Simulation summary

MgNiSi (space group P4/nmm), neutral Ni-on-Mg antisite, 48-atom cell, from the pure elements by MS-B86bl (remark: doubtful: it includes the strain energy of another functional's geometry) => E_f 0.91 eV
Ti6MoCo5 (space group C2/m) by r2SCAN (remark: doubtful: the cells may be in different spin or electronic states, so their differences needn't come from the stated change) => lattice parameter a 4.200 angstrom, unit-cell parameter b 12.60 angstrom, length of lattice vector c 6.026 angstrom
Nb5MoSn2 (space group P-4m2) by r2SCAN => lattice parameter a 5.255 angstrom, length of lattice vector c 5.280 angstrom, ρ 9.087 g cm⁻³, average nearest-neighbor distance 2.699 angstrom, mean interatomic distance between molybdenum and its 14 nearest neighbouring atoms 3.053 angstrom
Ni-Cu-Al compound Ni₃CuAl₄ (space group Pmmm) by optPBE-vdW => electronic density of states near the Fermi level (within about 0.4 eV) 0.341 states/eV per atom
cesium tin fluoride (CsSnF₃) (space group Pnma), neutral F-site vacancy (V_F) (site 2 of 3), cell size N_atoms = 40 by PBEsol => total magnetization of the cell 1 μ_B, maximum atom-resolved spin moment 0.104 μ_B
niobium silicide (Nb₃Si₂) (space group P4/mbm), Cr dopant on a Nb site (Cr_Nb) (6-fold site), 1 out of 18 by r2SCAN => lattice parameter a 6.729 angstrom, length of lattice vector c 3.487 angstrom, avg. dopant–NN distance (6 neighbors) 2.577 angstrom, per-atom volume change ΔV/V0 -0.570 %
Li₃VOF₅ (space group P1) by DD-RSH-CAM => theoretical ε(lowest unoccupied) − ε(highest occupied) 9.419 eV, maximum atom-resolved spin moment 0.881 μ_B
Au-Ag-Zn compound Au₅AgZn₄ (space group P4/mmm), (110) facet, 8.6 Å thick layer by PBEsol => electronic density of states near the Fermi level (within about 0.2 eV) 0.288 states/eV per atom